Computed values

r2SCAN+U run on delafossite CuCrO2 finished: average phonon frequency of the Cu atoms = 165 cm⁻¹, average phonon frequency of the Cr atoms = 319 cm⁻¹, average phonon frequency of the O atoms = 513 cm⁻¹
r2SCAN run on LaZnPO in R-3m, #166 finished: average phonon frequency of the La atoms = 134 cm⁻¹, average phonon frequency of the Zn atoms = 136 cm⁻¹, average phonon frequency of the P atoms = 267 cm⁻¹, average phonon frequency of the O atoms = 342 cm⁻¹
r2SCAN run on SrMg3(CO3)4 in R32, #155 finished: average phonon frequency of the Sr atoms = 142 cm⁻¹, average phonon frequency of the Mg atoms = 311 cm⁻¹, average phonon frequency of the C atoms = 1027 cm⁻¹, average phonon frequency of the O atoms = 528 cm⁻¹
r2SCAN+rVV10 run on Sr3BiN in P63/mmc, #194 finished: average phonon frequency of the Sr atoms = 119 cm⁻¹, average phonon frequency of the Bi atoms = 58 cm⁻¹, average phonon frequency of the N atoms = 378 cm⁻¹
r2SCAN+U run on FeIn2PuO8 in Cmmm finished: average phonon frequency of the Fe atoms = 213 cm⁻¹, average phonon frequency of the In atoms = 168 cm⁻¹, average phonon frequency of the Pu atoms = 177 cm⁻¹, average phonon frequency of the O atoms = 399 cm⁻¹
r2SCAN+rVV10 run on Tb7CoI12 in R-3, #148 finished: ⟨ωph⟩ = 95 cm⁻¹, ΘD from the first moment of the phonon DOS = 182 K, largest phonon band gap = 98 cm⁻¹, zero-point energy (ZPE) = 17.6 meV/atom, constant-volume specific heat capacity at 298 K = 0.181 J/g·K
r2SCAN run on CrVO4-type InPO4 finished: average phonon frequency of the In atoms = 166 cm⁻¹, average phonon frequency of the P atoms = 646 cm⁻¹, average phonon frequency of the O atoms = 520 cm⁻¹
r2SCAN+U run on Ba3Cr2WO9 in P63/mmc finished: average phonon frequency of the Ba atoms = 110 cm⁻¹, average phonon frequency of the Cr atoms = 310 cm⁻¹, average phonon frequency of the W atoms = 201 cm⁻¹, average phonon frequency of the O atoms = 425 cm⁻¹